{"formula": "AlNbO4", "sg": "P21212, no. 18", "case": "(100)-plane biaxial strain: +1%", "xc": "GW (G₀W₀@r2SCAN)", "computed direct gap E_g,dir [eV]": 4.168}
{"formula": "C5H8F4N2O", "sg": "C2/c, no. 15", "xc": "rVV10", "remark": "doubtful", "orientationally averaged effective hole mass (harmonic average) [mₑ]": 8.882}
{"formula": "HfSeS4", "sg": "P2/m, no. 10", "xc": "DD-RSH-CAM", "computed direct gap E_g,dir [eV]": 1.729}
{"formula": "HfMnC", "sg": "P-62m, no. 189", "xc": "HSE06 hybrid DFT", "remark": "doubtful: it includes the strain energy of another functional's geometry", "E_form [eV per atom]": 0.10}